Calculated properties

At the RPBE on rescaled rev-vdW-DF2 geometries level, upward diffusion of subsurface oxygen at the Co/Si-terminated (100) facet of CoSi (8 O adatoms per cell (10.3 per nm²), the least tightly bound one going from its lowest-energy absorbed state 2.15–4.3 Å deep to the lowest-energy one up to 2.15 Å deep, the rest staying on the surface) (remark: not checked against measurements; not the effective barrier, as the route passes a lower minimum that would trap the atom) shows an energy of the saddle point relative to the starting site, without zero-point energy of 0.83 eV.